DFT results

| Compound | Space group | System | Functional | Remark | Result |
|---|---|---|---|---|---|
| tetragonal La2Ru3CoGa4 | P-4m2, #115 | - | PET-OMat-S (machine-learned potential) | - | shear modulus (Hill average) 26.76 GPa; Young's modulus (Hill average) 73.62 GPa; elastic constant C11 128.2 GPa; elastic constant C12 86.39 GPa; elastic constant C13 80.33 GPa; elastic constant C33 135.8 GPa |
| cubic Sr3SnS4 | Pm-3m, #221 | - | PBEsol | - | volume 26.0 Å³/atom |
| tetragonal ScPb2NbO6 | P4/mmm, #123 | - | r2SCAN | - | volume 13.5 Å³/atom |
| orthorhombic ordered Hf1.5Ti0.5N | Amm2, #38 | - | r2SCAN | - | computed band gap 0.00 eV |
| tetragonal InSn3 | I-42d, #122 | - | r2SCAN | doubtful: the k-mesh, or the interpolation on it, may be too coarse | density of states within about 0.2 eV of the Fermi level 0.403 states/eV per atom |
| trigonal BaSi2 | P-3m1 | -3% uniaxial strain along [1-100], other dimensions held | r2SCAN | - | density of states within about 0.2 eV of the Fermi level 0.285 states/eV per atom; mean Fermi velocity 5.865 10⁵ m/s; energy relative to the unstrained cell 9.569 meV/atom; uniaxial stress, positive in tension -4.088 GPa |
| Ba2IrAu | R3m | - | TM | - | computed band gap 0.00 eV |
| NaCa2Fe2N3 | Cc | - | PBEsol | - | largest spin moment on one atom 1.839 μB |
| orthorhombic LuVAsO | Pmma, #51 | - | SCAN+rVV10 | - | magnetic moment 0.00 μB/atom |
| tetragonal VIr4Pd3 | I4/mmm, #139 | - | PET-OMat-S (machine-learned potential) | - | formation energy -0.10 eV/atom |
| orthorhombic CrMn3Ni2 | Amm2, #38 | +2.4% biaxial strain in the (001) plane, other dimensions held | r2SCAN | - | reflectance at 589 nm 71.88 %; refractive index at 589 nm 3.736; extinction coefficient at 589 nm 5.542; refractive index at 193 nm 1.002; extinction coefficient at 193 nm 1.978 |
| tetragonal TiTa7 | P4/mmm, #123 | +1% uniaxial strain along [001] | r2SCAN | - | volume 18.0 Å³/atom |
| tetragonal Mg3BN3 | P4/mmm, #123 | - | vdW-DF2 | - | shear modulus (Hill average) 60.70 GPa; Young's modulus (Hill average) 154.2 GPa; elastic constant C11 260.5 GPa; elastic constant C12 11.43 GPa; elastic constant C13 51.63 GPa |
| orthorhombic LuTaO4 | Cmc21, #36 | - | HSE06 | - | computed smallest direct gap 5.349 eV |
| Sr3Fe2O4Cl2 | I4/mmm | - | BEEF-vdW | - | computed band gap 0.00 eV |
| HfMn3Ga8 | P3m1 | at 6 GPa | rSCAN | - | magnetic moment 0.89 μB/atom |